Computed values

r²SCAN predicts that YAg₃Al [P2₁/m] has an average Bader charge of Y of 1.71 e, an average Bader charge of Ag of -0.90 e and an average Bader charge of Al of 0.99 e.